crystal, symmetry, system, method, remark, formation energy per atom [eV per atom], lab value
Hg₃Cd₃S₄Se₂, "P1, #1", "(2,2) superlattice", DFT (PBEsol), -, -0.39, -
Al₃Hf₂, "Fdd2, #43", -, HSE06 hybrid DFT, doubtful: it includes the strain energy of another functional's geometry, -0.49, -
Cu₄Ni₃Mo, "P-4m2, #115", -, AM05, doubtful: it includes the strain energy of another functional's geometry, 0.15, -
vanadium dioxide(R), -, -, LAK, doubtful: it includes the strain energy of another functional's geometry, -2.75, formation enthalpy = -2.46 eV/atom (tetragonal)
In₄SbAs₂P, "Pm, #6", "(2,2) superlattice", DFT (PBEsol), -, -0.13, -
USTe, "P4/nmm, #129", -, r2SCAN meta-GGA, -, -1.39, -
Ir₄Ta₂ScYSb₄, "P2₁, #4", "(2,2) superlattice", r²SCAN+rVV10, doubtful: it includes the strain energy of another functional's geometry, -0.88, -
PtCo₂, "Pnma, #62", -, SOGGA, doubtful: it includes the strain energy of another functional's geometry, -0.05, -
SnCoCuAg, "Pmmm, #47", -, DFT (PBEsol), -, 0.12, -
PbZrBa₂O₆, "C2/m, #12", -, r²SCAN+rVV10, doubtful: it includes the strain energy of another functional's geometry, -2.90, -
Au₄Pd₄PtBa₃, "C2/m, #12", "(1,1) superlattice", r2SCAN meta-GGA, -, -0.65, -
SnW₃, "Pm-3n, #223", -, SCAN, -, 0.39, -
Mn2Cu5Ni5, Pmc21, 2 + 2 superlattice, r2SCAN meta-GGA, -, 0.00, -
Pt₂TiZrSi₄, "C2/m, #12", "(2,2) superlattice", SevenNet-0 (machine-learned potential), doubtful: it relaxed to a cell whose proportions differ from the given one's by over 8%, -0.73, -
tantalum diselenide, -, freestanding sheet, r²SCAN+D3(BJ), -, -0.80, -
Ni₅Cu₅Ti₂, "Pmmm, #47", "(1,1) superlattice", MACE-MPA-0 (machine-learned potential), -, -0.18, -
PtCoZr₄, "I422, #97", -, DFT (PBEsol), -, -0.52, -
Na2SrSe2, P-3m1, -, DFT (PBEsol), -, -1.43, -
PbLiNaGeBr₆, "R3, #146", -, DFT (PBEsol), -, -1.18, -
ZrTiGe2O8, I-4m2, 1 + 1 superlattice, DFT (PBEsol), -, -2.47, -
NiMnPdCo, "P3m1, #156", "(3,3) superlattice", SevenNet-l3i5 (machine-learned potential), -, 0.10, -
ScSe₂, "P4/nmm, #129", -, DFT (PBEsol), -, -1.36, -
BiCu₂Ca₂Sb, "P-4m2, #115", "(1,1) superlattice", PET-OMAD-S (machine-learned potential), -, -0.57, -
Cd₂SrBaSb₄, "P4mm, #99", "(1,1) superlattice", DFT (PBEsol), -, -0.61, -
PdTa₂, "P4/nmm, #129", -, revTPSS, -, -0.25, -
GaAlCu₃NiHf₂, "P3m1, #156", "(3,3) superlattice", r2SCAN meta-GGA, -, -0.42, -
Pd₂TeSeS₂, "P2₁, #4", "(4,4) superlattice", r2SCAN meta-GGA, doubtful: it includes the strain energy of another functional's geometry, -0.31, -
RhRuMoW, "P4mm, #99", "(3,3) superlattice", PET-OMat-S (machine-learned potential), -, -0.06, -
NiCoPd₄, "P4/nmm, #129", -, HSE06 hybrid DFT, doubtful: it includes the strain energy of another functional's geometry, -0.27, -
Hf2CuPd, P4mm, 1 + 1 superlattice, PET-OMAD-S (machine-learned potential), -, -0.43, -
AlTi₂HfN, "Cmcm, #63", -, vdW-DF3-opt2, doubtful: it includes the strain energy of another functional's geometry, -1.08, -
SnPd₅, "Cmmm, #65", -, SevenNet-l3i5 (machine-learned potential), -, -0.35, -